Calculated properties

- Ga2AlInSe6 [Cm]: DFT (PBEsol) mean atomic volume 23 Å^3/atom
- SiC [R3m]: optB86b-vdW density of electronic states g(E) within roughly 0.2 eV on either side of the Fermi level 0.170 states/eV per atom
- ordered PbS0.25Se0.75 [P-6m2]: r2SCAN meta-GGA electron effective mass m* 0.28 m₀
- NbBiSn2O6, two-dimensional structure, +3.2% in-plane biaxial strain: r2SCAN meta-GGA conduction band minimum below the vacuum level 2.9 eV